First-principles data

At the rev-vdW-DF2 level, BInN2 (P-6m2, hexagonal) shows a formation enthalpy of 1.10 eV per atom.
At the PBEsol level, As2In3P (Cmc2_1, orthorhombic) shows a formation enthalpy of -0.19 eV per atom.
At the PBE level, ZrTaSe2Te2 (P-6m2) (remark: doubtful: it includes the strain energy of another functional's geometry) shows a formation enthalpy of -0.79 eV per atom.
According to r2SCAN, iron niobium oxide (FeNbO4) (Cmmm, orthorhombic) (remark: not the ground state; doubtful: it includes the strain energy of another functional's geometry) has a formation enthalpy of -2.35 eV per atom.
At the PET-OMAD-S (machine-learned potential) level, STe3Zn4 (Cc, monoclinic) (P1 configuration, 42% heteroatomic pairs) shows a formation enthalpy of -0.46 eV per atom.
According to PBEsol, Al2As3Ga4N3 (P3m1, trigonal) has a formation enthalpy of -0.25 eV per atom.
According to PBE, rubidium lanthanum titanium sulfide (RbLaTi2S6) (P4/mmm, tetragonal) has a formation enthalpy of -1.48 eV per atom.
According to PBEsol, indium aluminum nitride (In3AlN4) (P3m1, trigonal) has a formation enthalpy of -0.28 eV per atom.